| Crystal | Space group | Case | Method | Remark | Vacuum work function [eV] | observed |
|---|---|---|---|---|---|---|
| Sc5Pt4Sn | P4/mmm | (101) surface, 12.8 Å film | HSE | - | 3.8 | - |
| hafnium niobium carbide (HfNb₅C₄) | C2/m, No. 12 | (100) facet, 19.9 Å thick film | HSEsol | - | 4.4 | - |
| manganese bismuth oxide (MnBiO₄) | - | (110) surface slab, thickness t ≈ 8 Å (ordered-cell indices) | HSE | - | 6.8 | - |
| TiVAl2 | P4/mmm | (110) surface, 7.7 Å film | TM | - | 4.2 | - |
| Co-Ag-Al compound Co₂AgAl₄ | R3m, No. 160 | (112̄0) facet, 5.6 Å thick film | GGA-PBEsol | - | 4.3 | - |
| Ru-Ni-Cu-Al compound RuNi₂Cu₂Al₅ | P4/mmm, No. 123 | (110) facet, 4.2 Å thick film | HSE | - | 4.7 | - |
| Sc-Zr-In compound ScZr₂In₃ | Cmmm, No. 65 | (100) facet, 4.4 Å thick film | GGA-PBEsol | - | 3.8 | - |
| Y₄SeS₂(112̄0) | R3̄m, No. 166 | 9.6 Å thick film | r²SCAN | - | 2.8 | - |
| Pt-Ni-Sn compound Pt₄Ni₃Sn | I4/mmm, No. 139 | (100) facet, 7.8 Å thick film | HSE | doubtful | 4.7 | - |
| Zr-Ti-Ir compound ZrTi₄Ir | C2/m, No. 12 | (100) facet, 12.1 Å thick film | BEEF-vdW | - | 3.6 | - |
| Ta-Au compound TaAu₅ | Amm2, No. 38 | (010) facet, 7.0 Å thick film | HSEsol | - | 4.9 | - |
| Au-Sn compound Au₉Sn | C2/m, No. 12 | (100) facet, 4.7 Å thick film | DFT-LDA | - | 5.3 | - |
| CaScTiPt2 | I-4m2 | (100) surface, 6.6 Å film | HSE | - | 3.6 | - |
| Y-Pt-Al compound Y₂Pt₆Al | - | (001) surface slab, thickness t ≈ 12 Å (ordered-cell indices) | GGA-PBEsol | - | 4.8 | - |
| cobalt metal(0001) | P6/mmm, No. 191 | 8.0 Å thick film | GGA-PBEsol | - | 4.3 | Co (P63/mmc): work function = 5.2 eV (single crystal, (0001) face, angle-resolved photoemission) |
| Mg-Zn-Sn compound Mg₃Zn₂Sn | P4/mmm, No. 123 | (110) facet, 4.7 Å thick film | DFT-LDA | - | 3.9 | - |
| W-Rh-Pt compound WRh₄Pt₄ | I4/mmm, No. 139 | (001) facet, 5.8 Å thick film | GGA-PBEsol | - | 5.3 | - |
| Ta-Nb-W-Mo compound TaNb₂W₂Mo | - | (100) surface slab, ca. 10 Å thick, in the ordered crystal's own setting, outermost Mo sites occupied by Ti | HSE | - | 3.8 | - |
| Ba-Mg-Au-Al compound BaMgAu₂Al₂ | P3̄m1, No. 164 | (112̄0) facet, 4.5 Å thick film | r²SCAN+D4 | - | 3.6 | - |
| Ca-Ru-Ga compound CaRuGa₂ | Pnma, No. 62 | (100) facet, 11.0 Å thick film | r²SCAN+SOC | - | 4.1 | - |
| Ti-Ru compound Ti₄Ru | R3̄m, No. 166 | (112̄0) facet, 8.8 Å thick film | HSE | - | 4.4 | - |
| RuPtNi2 | I-4m2 | (100) surface, 5.4 Å film | GGA-PBEsol | - | 5.2 | - |
| Ti-Rh-Cu compound TiRhCu | I4mm, No. 107 | (110) facet, 6.7 Å thick film | vdW-DF3-opt2 | - | 4.8 | - |
| FeCoNi3 | I4mm | (110) surface, 6.9 Å film | r²SCAN | - | 4.6 | - |